According to r²SCAN+rVV10, ZnSnP2 (R-3m) has a volume of 22.3 Å³ per atom. At the r²SCAN level, Zn9Al4Sb4Se9 (I-4) shows a volume of 24.8 Å³ per atom. At the r²SCAN level, ordered Cs0.5Na0.5CaLu3O6 (C2/m) shows a volume of 16.9 Å³ per atom. At the r²SCAN+rVV10 level, GdCuCd7Zn7Te8Se8 (Cm) shows a volume of 27.9 Å³ per atom. According to r²SCAN, TiRe4N3 (P-6m2) has a volume of 10.9 Å³ per atom. At the r²SCAN level, Hf12Ta5WSi12 (P4/m) (no spin) shows a volume of 17.0 Å³ per atom. According to r²SCAN+rVV10, (N2O)(PF5)7 (P3m1) has a volume of 13.2 Å³ per atom. At the r²SCAN level, Ti3Ga2N2 (P-3m1) shows a volume of 12.8 Å³ per atom.